cubic lithium niobium oxide (Li3NbO4) (space group I-43m), substitutional Al on the Nb site, substituted fraction x = 1/4 by DFT-HSE06 => lattice constant a 8.341 Å, mean distance from the doped site to its 3 nearest neighbours 1.878 Å, change in volume per atom -1.680 %
intermetallic Ti3Ni, slab cut parallel to the (001) plane, ca. 8 Å thick by DFT-PBEsol => density of states within about 0.2 eV of the Fermi level 1.479 states/eV per atom
trigonal potassium thallium gold telluride (KTlAu2Te2) (space group P-3m1), (11-20) surface plane, t_film = 4.7 Å by DFT-r2SCAN => electron affinity 3.42 eV
rhombohedral EuOF by DFT-PBEsol => volume 13.8 Å³/atom
Y6GaAs2Se3 (space group C2/m), neutral Ga interstitial, 36-atom cell by r2SCAN+SOC => density of states within about 0.4 eV of the Fermi level 0.310 states/eV per atom
BaVNiAs2 (space group I-4m2), (100) surface, 7.9 Å film by PBEsol+DMFT => largest lasting moment of a d shell in the paramagnet 2.123 μB, largest instantaneous moment of a d shell 2.622 μB
In2Ge2O7 (space group Fd-3m), W substituting for Ge, 1 in 8 by BEEF-vdW (remark: doubtful: the moment doesn't fit the electron count, so bands are partly filled on this k-mesh) => net spin moment of the cell 1.188 μB, largest spin moment on one atom 0.832 μB
orthorhombic B6N5P (space group Pmm2), neutral B vacancy (site 4 of 4), periodic cell with 48 atoms by DFT-HSE06 => calculated widest gap near the Fermi level 2.930 eV, calculated gap between filled and empty levels 0.000 eV